Within r2SCAN meta-GGA, a hydrogen interstitial next to a selenium vacancy defect in 2H-tungsten(IV) selenide (2H polytype, at the measured lattice, charge +1, C3v symmetry, local vibrational mode: the highest of 2) is found to have a share of the mode's kinetic energy (on the defect's H) of 1 and an angle of the motion from the c axis (for the defect's H) of 1 degrees. Within r2SCAN meta-GGA, a potassium interstitial next to silicon-site carbon in α-quartz silicon(IV) oxide [P3$_2$21] (charge +1, C1 symmetry, local vibrational mode: the 3rd highest of 4, in a phonon gap) (remark: may depend on the cell's size and k-points) is found to have a share of the mode's kinetic energy (on an O 1.36 Å from the defect's C, the higher in share of 2 such) of 0.29, a share of the mode's kinetic energy (on the defect's C) of 0.21, a share of the mode's kinetic energy (on an O 1.43 Å from the defect's C, the higher in share of 2 such) of 0.16, a share of the mode's kinetic energy (on a nearby Si, the higher in share of 2 such) of 0.10, a share of the mode's kinetic energy (on a nearby Si, the lower in share of 2 such) of 0.07 and a share of the mode's kinetic energy (on an O 1.36 Å from the defect's C, the lower in share of 2 such) of 0.05. Within r2SCAN meta-GGA, a nitrogen interstitial next to substitutional carbon in c-elemental silicon (charge -1, Cs symmetry, local vibrational mode: the 2nd highest of 5) is found to have a share of the mode's kinetic energy (on the defect's C) of 0.72, a share of the mode's kinetic energy (on a Si 1.63 Å from the defect's N) of 0.11, a share of the mode's kinetic energy (on a Si 1.94 Å from the defect's C) of 0.07, a share of the mode's kinetic energy (on the defect's N) of 0.04, a share of the mode's kinetic energy (on a Si 1.65 Å from the defect's N) of 0.03 and an angle of the motion from a ⟨110⟩ direction (for the defect's C) of 18 degrees. Within r2SCAN meta-GGA, a native oxygen interstitial next to a hydrogen interstitial in monoclinic hafnium zirconate [Pc] (polar orthorhombic phase, Hf and Zr in alternate (001) planes, charge +1, at a 3-fold site of O, C1 symmetry, local vibrational mode: the 3rd highest of 4, a bend or wag of H across its bond to O) is found to have a share of the mode's kinetic energy (on the defect's H) of 0.90 and a share of the mode's kinetic energy (on an O 0.97 Å from the defect's H) of 0.06. Within r2SCAN meta-GGA, a native oxygen interstitial next to gallium-site silicon in monoclinic indium gallium zinc oxide [P2/m] (Ga and Zn ordered in rows, charge +1, C1 but nearly Cs symmetry, local vibrational mode: the highest of 4, mainly a stretch of O-O) is found to have a share of the mode's kinetic energy (on an O 1.44 Å from the defect's O) of 0.51 and a share of the mode's kinetic energy (on the defect's O) of 0.47. B on Si's site next to P on Si's site in beta-Si3N4 [P63/m] (charge 0, C1 symmetry, local vibrational mode: the 6th highest of 6, in a phonon gap) was studied in r2SCAN meta-GGA (remark: may lie within the host's longitudinal optical band), where its share of the mode's kinetic energy (on an N 1.61 Å from the defect's B) equals 0.03 and its angle of the motion from the c axis (for the defect's B) equals 57 degrees. A hydrogen interstitial next to gallium-site tin in cubic gallium monoarsenide (charge 0, C3v symmetry, local vibrational mode: the 2nd highest of 2, a bend or wag of H across its bond to Sn, 2-fold degenerate) was studied in r2SCAN meta-GGA, where its share of the mode's kinetic energy (on the defect's H) equals 0.99. Within r2SCAN meta-GGA, an oxygen interstitial in wurtzite gallium mononitride (charge 0, Cs symmetry, local vibrational mode: the highest of 3, mainly a stretch of N-O) is found to have a share of the mode's kinetic energy (on the defect's O) of 0.56, a share of the mode's kinetic energy (on an N 1.46 Å from the defect's O) of 0.42 and an angle of the motion from the c axis (for the defect's O) of 15 degrees. Within r2SCAN meta-GGA, indium-site silicon in cubic diindium trioxide (charge +1, S6 symmetry, local vibrational mode: the 3rd highest of 3 found about its light atoms, mostly of atoms other than the defect's Si, 2-fold degenerate, in a phonon gap) (remark: further local modes may be missing; may lie within the host's longitudinal optical band) is found to have a share of the mode's kinetic energy (on an O 1.86 Å from the defect's Si, the highest in share of 6 such) of 0.09, a share of the mode's kinetic energy (on an O 1.86 Å from the defect's Si, the 2nd highest in share of 6 such) of 0.08, a share of the mode's kinetic energy (on an O 1.86 Å from the defect's Si, the 3rd highest in share of 6 such) of 0.07, a share of the mode's kinetic energy (on an O 1.86 Å from the defect's Si, the 4th highest in share of 6 such) of 0.07, a share of the mode's kinetic energy (on an O 1.86 Å from the defect's Si, the 5th highest in share of 6 such) of 0.07 and a share of the mode's kinetic energy (on an O 1.86 Å from the defect's Si, the 6th highest in share of 6 such) of 0.07. La on Al's site next to interstitial H in alpha-Al2O3 [R-3c] (charge -1, C1 symmetry, local vibrational mode: the 3rd highest of 3) was studied in r2SCAN meta-GGA, where its share of the mode's kinetic energy (on the defect's H) equals 0.89, its share of the mode's kinetic energy (on an O 2.01 Å from the defect's H) equals 0.04, its share of the mode's kinetic energy (on an O 2.10 Å from the defect's H) equals 0.02 and its angle of the motion from the c axis (for the defect's H) equals 89 degrees. A carbon interstitial in m-hafnium(IV) oxide (charge +2, C1 symmetry, local vibrational mode: the 2nd highest of 3, an asymmetric O-C-O stretch) was studied in r2SCAN meta-GGA, where its share of the mode's kinetic energy (on the defect's C) equals 0.68, its share of the mode's kinetic energy (on an O 1.33 Å from the defect's C) equals 0.23 and its share of the mode's kinetic energy (on an O 1.31 Å from the defect's C) equals 0.07. Within r2SCAN meta-GGA, a nitrogen interstitial next to a hydrogen interstitial in 4H-carborundum [P6$_3$mc] (4H polytype, charge 0, Cs symmetry, local vibrational mode: the 2nd highest of 8, a bend or wag of H across its bond to C) is found to have a share of the mode's kinetic energy (on the defect's H) of 0.88, a share of the mode's kinetic energy (on the defect's N) of 0.08, a share of the mode's kinetic energy (on a C 1.09 Å from the defect's H) of 0.03 and an angle of the motion from the c axis (for the defect's H) of 50 degrees. Within r2SCAN meta-GGA, interstitial H in 2H-WS2 [P63/mmc] (2H polytype, at the measured lattice, charge +1, D3h symmetry, local vibrational mode: the 3rd highest of 3, mostly of atoms other than the defect's H, in a phonon gap) is found to have a share of the mode's kinetic energy (on a W 1.85 Å from the defect's H, the highest in share of 3 such) of 0.23, a share of the mode's kinetic energy (on a W 1.85 Å from the defect's H, the 2nd highest in share of 3 such) of 0.23 and a share of the mode's kinetic energy (on a W 1.85 Å from the defect's H, the 3rd highest in share of 3 such) of 0.22. Within r2SCAN meta-GGA, an yttrium vacancy defect next to yttrium-site aluminum in cubic yttrium sesquioxide (charge -3, C1 symmetry, local vibrational mode: the 2nd highest of 2 found about its light atoms, mostly of atoms other than the defect's Al) is found to have a share of the mode's kinetic energy (on an O 1.82 Å from the defect's Al) of 0.59, a share of the mode's kinetic energy (on an O 1.84 Å from the defect's Al) of 0.18, a share of the mode's kinetic energy (on the defect's Al) of 0.10 and a share of the mode's kinetic energy (on an O 1.77 Å from the defect's Al) of 0.02. Cu on Zn's site next to interstitial H in wurtzite ZnO [P63mc] (charge 0, Cs symmetry, local vibrational mode: the 2nd highest of 4, a bend or wag of H across its bond to O) was studied in r2SCAN meta-GGA, where its share of the mode's kinetic energy (on the defect's H) equals 0.93, its share of the mode's kinetic energy (on an O 0.99 Å from the defect's H) equals 0.05 and its angle of the motion from the c axis (for the defect's H) equals 89 degrees. B on N's site next to interstitial H in h-BN [P63/mmc] (at the measured lattice, charge -1, Cs symmetry, local vibrational mode: the only one, mainly a stretch of B-H) was studied in r2SCAN meta-GGA, where its share of the mode's kinetic energy (on the defect's H) equals 0.92, its share of the mode's kinetic energy (on the defect's B) equals 0.08 and its angle of the motion from the c axis (for the defect's H) equals 43 degrees. Within r2SCAN meta-GGA, a hydrogen interstitial next to substitutional silicon in diamond (carbon) (charge +1, C1 symmetry, local vibrational mode: the highest of 2, an asymmetric C-H-C stretch) is found to have a share of the mode's kinetic energy (on the defect's H) of 0.97 and an angle of the motion from a ⟨111⟩ direction (for the defect's H) of 1 degrees. A hydrogen interstitial next to nitrogen-site oxygen in 2H-aluminium nitride (charge 0, Cs symmetry, local vibrational mode: the 3rd highest of 3) was studied in r2SCAN meta-GGA, where its share of the mode's kinetic energy (on the defect's H) equals 0.94 and its angle of the motion from the c axis (for the defect's H) equals 12 degrees. Oxygen-site fluorine next to magnesium-site boron in periclase (magnesium monoxide) (charge +1, Cs symmetry, local vibrational mode: the 3rd highest of 3) was studied in r2SCAN meta-GGA, where its share of the mode's kinetic energy (on the defect's B) equals 0.54, its share of the mode's kinetic energy (on an O 1.55 Å from the defect's B, the higher in share of 2 such) equals 0.07, its share of the mode's kinetic energy (on an O 1.55 Å from the defect's B, the lower in share of 2 such) equals 0.06, its share of the mode's kinetic energy (on an O 1.52 Å from the defect's B) equals 0.05, its share of the mode's kinetic energy (on a Mg 2.53 Å from the defect's B) equals 0.03 and its angle of the motion from a ⟨110⟩ direction (for the defect's B) equals 4 degrees. A hydrogen interstitial next to a silicon-on-hafnium antisite defect in hafnon (hafnium(IV) silicate) (charge +1, C1 symmetry, local vibrational mode: the 2nd highest of 3, a bend or wag of H across its bond to O) was studied in r2SCAN meta-GGA, where its share of the mode's kinetic energy (on the defect's H) equals 0.90, its share of the mode's kinetic energy (on an O 1.00 Å from the defect's H) equals 0.05 and its angle of the motion from the c axis (for the defect's H) equals 37 degrees. Indium-site silicon next to a phosphorus-on-indium antisite defect in zinc-blende indium monophosphide [F-43m] (charge +1, Cs symmetry, local vibrational mode: the 8th highest of 10 found about its light atoms, in a phonon gap) was studied in r2SCAN meta-GGA (remark: the defect has a further local mode, which wasn't calculated; further local modes may be missing), where its share of the mode's kinetic energy (on the defect's Si) equals 0.27, its share of the mode's kinetic energy (on a P 2.34 Å from the defect's Si) equals 0.21, its share of the mode's kinetic energy (on a P 2.33 Å from the defect's Si) equals 0.07, its share of the mode's kinetic energy (on a P 2.29 Å from the defect's Si) equals 0.06, its share of the mode's kinetic energy (on a P 2.21 Å from the defect's Si) equals 0.03 and its share of the mode's kinetic energy (on the defect's P) equals 0.02. Within r2SCAN meta-GGA, a hydrogen interstitial next to sulfur-site nitrogen in molybdenite (moly disulfide) [P6$_3$/mmc] (2H polytype, at the measured lattice, charge 0, C3v symmetry, local vibrational mode: the 2nd highest of 5, a bend or wag of H across its bond to N, 2-fold degenerate) is found to have a share of the mode's kinetic energy (on the defect's H) of 0.88 and a share of the mode's kinetic energy (on the defect's N) of 0.12. Within r2SCAN meta-GGA, a hydrogen interstitial next to zirconium-site tantalum in m-zirconium(IV) oxide (charge 0, C1 symmetry, local vibrational mode: the highest of 3, mainly a stretch of Ta-H) is found to have a share of the mode's kinetic energy (on the defect's H) of 0.99.